Within PET-OMat-S (machine-learned potential), hexagonal Ga2S3 (space group No. 169) (+1% biaxial strain in the (11-20) plane) is found to have a total energy per atom referenced to zero strain of 1.114 meV/atom and an average in-plane stress (tensile positive) of 0.758 GPa.
LaPtSn (space group No. 187) (-3.6% biaxial strain in the (11-20) plane) was studied in HSE06 (remark: doubtful), where its total energy per atom referenced to zero strain equals 21.36 meV/atom.
AuCsF6 (space group No. 166) (-0.5% biaxial strain in the (0001) plane) was studied in r2SCAN, where its total energy per atom referenced to zero strain equals 0.122 meV/atom and its average in-plane stress (tensile positive) equals -0.214 GPa.
Ba2AuP (space group Fm-3m) (-1.5% biaxial strain in the (111) plane) was studied in PBEsol+D3, where its total energy per atom referenced to zero strain equals 3.418 meV/atom and its average in-plane stress (tensile positive) equals -1.278 GPa.
Within PBEsol, wurtzite BeO (space group No. 186) (-1% uniaxial strain along [1-100]) is found to have a total energy per atom referenced to zero strain of 0.847 meV/atom and an applied uniaxial stress (σ > 0 for tension) of -3.956 GPa.
Within PET-OMAD-S (machine-learned potential), CdIn2O6Si (space group No. 146) (+2.25% biaxial strain in the (0001) plane, other dimensions held) is found to have a total energy per atom referenced to zero strain of 15.80 meV/atom and an average in-plane stress (tensile positive) of 9.302 GPa.
Ba3O8V2 (space group No. 166) (+0.75% uniaxial strain along [1-100]) was studied in r2SCAN+D3(BJ)-ATM+SOC, where its total energy per atom referenced to zero strain equals 0.227 meV/atom and its applied uniaxial stress (σ > 0 for tension) equals 0.617 GPa.
Within r2SCAN, zincblende CdSe (space group No. 216) (+3% biaxial strain in the (111) plane) is found to have a total energy per atom referenced to zero strain of 12.82 meV/atom and an average in-plane stress (tensile positive) of 2.453 GPa.
ordered Mg0.4Cd0.2Zn0.4Se (space group No. 160) (+1.5% biaxial strain in the (0001) plane, other dimensions held) was studied in PBEsol, where its total energy per atom referenced to zero strain equals 4.202 meV/atom and its average in-plane stress (tensile positive) equals 1.744 GPa.
Within MS-B86bl, Fr2AgAsCl6 (space group Fm-3m) (+2.4% biaxial strain in the (001) plane, other dimensions held) is found to have a total energy per atom referenced to zero strain of 3.073 meV/atom and an average in-plane stress (tensile positive) of 0.723 GPa.
AgCl5Li4 (space group No. 160) (+2% uniaxial strain along [1-100]) was studied in r2SCAN+D4, where its total energy per atom referenced to zero strain equals 0.521 meV/atom and its applied uniaxial stress (σ > 0 for tension) equals 0.401 GPa.
Within PET-OMat-S (machine-learned potential), Cu3Au-type MnPt3 (-1.6% biaxial strain in the (110) plane) is found to have a total energy per atom referenced to zero strain of 7.780 meV/atom and an average in-plane stress (tensile positive) of -5.286 GPa.
Ge2PbSn (space group No. 26) (-1.6% biaxial strain in the (001) plane) was studied in PET-OMAD-S (machine-learned potential), where its total energy per atom referenced to zero strain equals 4.245 meV/atom and its average in-plane stress (tensile positive) equals -1.468 GPa.
BeH2 (space group No. 122) (-1.2% uniaxial strain along [100]) was studied in optB86b-vdW, where its total energy per atom referenced to zero strain equals 0.304 meV/atom and its applied uniaxial stress (σ > 0 for tension) equals -0.689 GPa.
Ca3S2Se (space group No. 164) (-1.2% biaxial strain in the (10-10) plane) was studied in PET-MAD-S 1.6 (machine-learned potential), where its total energy per atom referenced to zero strain equals 2.502 meV/atom and its average in-plane stress (tensile positive) equals -1.418 GPa.
SZn (space group No. 156) (+1% biaxial strain in the (11-20) plane) was studied in MACE-MPA-0 (machine-learned potential), where its total energy per atom referenced to zero strain equals 1.606 meV/atom and its average in-plane stress (tensile positive) equals 1.271 GPa.
Within r2SCAN, rocksalt CdS (space group No. 225) (+0.5% biaxial strain in the (110) plane) is found to have a total energy per atom referenced to zero strain of 0.440 meV/atom and an average in-plane stress (tensile positive) of 0.697 GPa.
Al2InN3 (space group No. 156) (+3% uniaxial strain along [0001], other dimensions held) was studied in r2SCAN, where its total energy per atom referenced to zero strain equals 12.97 meV/atom and its applied uniaxial stress (σ > 0 for tension) equals 11.55 GPa.
B-O5V2 (space group No. 15) (+1.5% shear strain between [001] and [010]) was studied in r2SCAN, where its total energy per atom referenced to zero strain equals 0.286 meV/atom and its shearing stress (τ) equals 0.614 GPa.
ordered NbAs0.5P0.5 (space group No. 7) (+1.8% shear strain between [100] and [010]) was studied in PBEsol, where its total energy per atom referenced to zero strain equals 1.247 meV/atom and its shearing stress (τ) equals 1.337 GPa.
Within LDA, BiF6Ga (space group No. 148) (-1% biaxial strain in the (11-20) plane) is found to have a total energy per atom referenced to zero strain of 0.576 meV/atom and an average in-plane stress (tensile positive) of -0.690 GPa.
TiNi2 (space group Cmcm) (+2% uniaxial strain along [010], other dimensions held) was studied in HSE06, where its total energy per atom referenced to zero strain equals 3.810 meV/atom and its applied uniaxial stress (σ > 0 for tension) equals 4.809 GPa.
Al3AsSb2 (space group I-4m2) (-2.4% biaxial strain in the (001) plane) was studied in PBEsol, where its total energy per atom referenced to zero strain equals 9.038 meV/atom and its average in-plane stress (tensile positive) equals -2.291 GPa.
AuCl3CsK3 (space group No. 221) (+3% biaxial strain in the (111) plane, other dimensions held) was studied in LDA, where its total energy per atom referenced to zero strain equals 6.822 meV/atom and its average in-plane stress (tensile positive) equals 1.138 GPa.